Calculated properties

1. TaHf₃Se₇Te (space group P3m1, No. 156), neutral vacancy on the Se sublattice (V_Se) (site 1 of 7), 36-atom supercell, referenced to the pure elements: rev-vdW-DF2 (remark: doubtful: it includes the strain energy of another functional's geometry) E_form 3.93 eV
2. tungsten mononitride (space group P3m1, No. 156), neutral vacancy on the N sublattice (V_N), in the nitrogen-rich limit, using a cell of 36 atoms: r2SCAN E_form 1.60 eV
3. ordered Hf₀.₂₅Zr₀.₇₅O₂ (space group I4̄2m, No. 121), neutral Hf-on-Zr antisite (Hf_Zr) (site 2 of 2), 24-atom supercell, referenced to the pure elements: PBEsol (remark: doubtful) E_form -0.29 eV
4. Ga₄TeSeS₂ (space group P3m1, No. 156), neutral vacancy on the Ga sublattice (V_Ga) (site 2 of 4), 32-atom supercell, referenced to the pure elements: MACE-MPA-0+D3(BJ) (machine-learned potential) E_form 2.73 eV
5. titanium monosilicide (space group Cmmm, No. 65), neutral vacancy on the Ti sublattice (V_Ti), in the titanium-rich limit, using a cell of 32 atoms: PBE E_form 1.63 eV
6. HgCd₂S₃ (space group P3m1, No. 156), neutral vacancy on the S sublattice (V_S) (site 1 of 6), 36-atom supercell, referenced to the pure elements: PBE (remark: doubtful: it includes the strain energy of another functional's geometry) E_form 2.36 eV
7. Ru₂HfSrSi₂ (space group P4mm, No. 99), neutral Si-on-Ru antisite (Si_Ru), 24-atom supercell, referenced to the pure elements: PBE E_form 1.39 eV
8. BiIn₇ (space group P6̄m2, No. 187), neutral vacancy on the In sublattice (V_In) (site 2 of 3), in the indium-rich limit, using a cell of 24 atoms: r2SCAN (remark: doubtful: it includes the strain energy of another functional's geometry) E_form 0.08 eV